Computed values

| Formula | Space group | System | Method | QS(Ir) [mm/s] | zz component of the Ir electric-field-gradient tensor in its principal axis system [×10²¹ V/m²] | Asymmetry parameter η of the Ir EFG tensor |
|---|---|---|---|---|---|---|
| Y2ScIrGa3Ge2 | #38 | 193Ir Mössbauer spectroscopy | r2SCAN | -0.87 | -5.08 | 0.84 |